Computed values

Sn₂Pb₂Se₂TeS [Pmm2]; HISS (remark: doubtful: the cell and its end members may not have kept one structure); E_mix (ref. PbSnSeTe and PbSnSeS, both Pmm2) 19.07 meV per atom